## Ta self-diffusion along the Σ11 (332)[1-10] symmetric tilt grain boundary in bcc Ta
r2SCAN results
remark: this method missed its lab check
migration barrier of the Ta vacancy (along [1-10]): 1.13 eV
migration barrier of the Ta vacancy (along [11-3]): 0.52 eV
migration barrier of the Ta self-interstitial (along [1-10]): 0.79 eV
migration barrier of the Ta self-interstitial (along [11-3]): 0.79 eV